DFT results

At the harmonic transition-state theory on optB88-vdW//rev-vdW-DF2 level, NH$_3$_ads + O_ads → NH$_2$_ads + OH_ads on mixed Mo/Si-terminated tetragonal MoSi$_2$(110) (remark: the same calculation in rev-vdW-DF2 missed its lab check on barriers) shows a 200 °C forward rate constant per site at unit coverages, log10(k/s⁻¹) of 2.1, a 300 °C forward rate constant per site at unit coverages, log10(k/s⁻¹) of 3.7, a 400 °C forward rate constant per site at unit coverages, log10(k/s⁻¹) of 4.9 and a log10 of the backward rate constant in site⁻¹ s⁻¹ at 300 °C and unit coverages of 9.1.
According to harmonic transition-state theory on optB88-vdW//rev-vdW-DF2, the reaction Ru(EtCp)(dmpd)* → Ru(EtCp)* + dmpd* on Ru(10-15) precovered with 5.9 O per nm² (1.69 nm² cell, dmpd: 2,4-dimethylpentadienyl) (remark: the same calculation in rev-vdW-DF2 missed its lab check on clean surfaces' barriers; the layer rearranges into a higher form than its reference, and a lower one may exist; the barrier may be far too high, as the path may not begin at the reactant's lowest pose; the search may have missed a lower arrangement of the layer; may be too fast, as any rise to the separated fragments isn't counted) has a lg(k$_{fwd}$/s⁻¹) at 200 °C of 5.3, a lg(k$_{fwd}$/s⁻¹) at 300 °C of 6.7 and a lg(k$_{fwd}$/s⁻¹) at 400 °C of 7.6.